Simulation summary

Crystal, Space group, Case, Theory, Remark, Substitutional energy [eV]
Hf₄Co₇Ge₆, Im-3m, "nickel incorporated on the cobalt sublattice (6-fold site), 1 in 14", mBEEF, doubtful: it includes the strain energy of another functional's geometry, 0.12